Computed values

In the lab, unstrained CaF2 (Fm-3m) shows a band gap of 12.0 eV (approximate value). At the DFT-HSE06 level, CaF2 (Fm-3m, No. 225) (+2% strain applied along the [110] axis) shows a computed Eg of 9.37 eV.
At the DFT-r2SCAN level, Sn3SSe2 (C2/c, No. 15) (same cell size and shape as Pb3SSe2) shows a frequency of the lowest Γ-point optical mode (negative values denote imaginary frequencies) of -96.48 1/cm.